First-principles data

Formula  Space group  Theory  Result
Pd$_2$BaSb$_2$  No. 11  r2SCAN+rVV10  resistivity times mean free path along worst axis 64.8 ×10⁻¹⁶ Ω m²
Pd$_2$La$_5$O$_{12}$  No. 12  r2SCAN  resistivity times mean free path along worst axis 181 ×10⁻¹⁶ Ω m²; spin polarisation of current -99 %